First-principles data

rhombohedral UN (space group #166) by r²SCAN -> modulus of rigidity (G) 92 GPa, E-modulus 237 GPa [experimental value: UN (Fm-3m): Young's modulus 261.84 GPa (293 K); UN (NaCl type, Fm-3m): shear modulus 101 GPa]
tetragonal ThRu2Si2 (space group #139) by r²SCAN+rVV10 -> modulus of rigidity (G) 99 GPa, E-modulus 250 GPa
orthorhombic LaUPt2 (space group #59) by r²SCAN -> modulus of rigidity (G) 27 GPa, E-modulus 73 GPa
Ta4SbSe (space group Pmma) by r²SCAN -> modulus of rigidity (G) 35 GPa, E-modulus 86 GPa
rhombohedral Ba3Bi2O8 (space group #166) by r²SCAN -> modulus of rigidity (G) 21 GPa, E-modulus 56 GPa
monoclinic InRuO4 (space group #14) by r²SCAN -> modulus of rigidity (G) 82 GPa, E-modulus 218 GPa
monoclinic Ti4Os5Ge (space group #12) by r²SCAN -> modulus of rigidity (G) 148 GPa, E-modulus 375 GPa
CaSn(BO3)2 (space group R-3) by r²SCAN -> modulus of rigidity (G) 64 GPa, E-modulus 165 GPa